We ran HSE on the (110) surface of RhPt4Al5 (P4/m) (9.5 Å film) and found that its density of states within about 0.2 eV of the Fermi level is 0.346 states/eV per atom. We ran rMS-RPBEl on TiTaWAl (F-43m) (remark: doubtful) and found that its density of states within about 0.2 eV of the Fermi level is 0.321 states/eV per atom. We ran HISS on Ti₅Zn₄Al (101) (P4/mmm, tetragonal) (8.3 Å slab) and found that its density of states within about 0.2 eV of the Fermi level is 0.290 states/eV per atom, its spin polarisation near the Fermi level is -21.40 % and its largest spin moment on one atom is 1.653 μB. We ran HISS on the (100) surface of Rh5Ge2Si (Pbam) (10.7 Å film) and found that its density of states within about 0.2 eV of the Fermi level is 0.397 states/eV per atom. When a (10-10) film of PdAuSb2 (about 15 Å thick, with Bi for the outermost Sb) is calculated with TASK, the density of states within about 0.2 eV of the Fermi level is 0.416 states/eV per atom. We ran r²SCAN on TiCu₂Al (101̄0) (P6₃/mmc, hexagonal) (3.5 Å slab) and found that its density of states within about 0.2 eV of the Fermi level is 1.040 states/eV per atom. When the (11-20) surface of ScNbC2 (P63/mmc) (6.4 Å film) is calculated with r²SCAN, the density of states within about 0.2 eV of the Fermi level is 0.277 states/eV per atom. When Ca₈Mg₂Rh (001) (C2/m, monoclinic) (13.4 Å slab) is calculated with HSE, the density of states within about 0.2 eV of the Fermi level is 0.746 states/eV per atom. We ran r²SCAN on a (100) film of CaZnAl (about 9 Å thick (on the ordered crystal's own axes)) and found that its density of states within about 0.2 eV of the Fermi level is 0.583 states/eV per atom. We ran HSE on ordered Hf₁.₅Zr₀.₅CSn (112̄0) (P3m1, trigonal) (6.6 Å slab) and found that its density of states within about 0.2 eV of the Fermi level is 0.399 states/eV per atom. When TiAl (Pmma, orthorhombic) is calculated with AM05, the density of states within about 0.2 eV of the Fermi level is 1.087 states/eV per atom. When Ir₂MnTe₆ (010) (C2/m, monoclinic) (4.0 Å slab) is calculated with r²SCAN, the density of states within about 0.2 eV of the Fermi level is 0.528 states/eV per atom, the spin polarisation near the Fermi level is 15.56 % and the largest spin moment on one atom is 4.263 μB.